Task: estimate the DFT-r2SCAN result for Sm6Co2In (Immm, No. 71).
Answer: C44 21.2 GPa, C55 19.1 GPa and C66 25.5 GPa

Task: estimate the DFT-r2SCAN result for YSc3S6 (P21/m, No. 11).
Answer: C11 120 GPa, C12 39.5 GPa, C13 63.1 GPa, C22 155 GPa, C23 56.9 GPa and C33 156 GPa

Task: estimate the r²SCAN+U+rVV10 result for chromium pentafluoride (Pbcm, No. 57).
Answer: C44 15.1 GPa, C55 13.8 GPa and C66 12.7 GPa

Task: estimate the DFT-r2SCAN result for Ag2Zn9Al (P4/mmm, No. 123) (remark: elastically unstable).
Answer: C11 125 GPa, C12 81.7 GPa, C13 70.4 GPa, C33 138 GPa, C44 -9.0 GPa and C66 7.7 GPa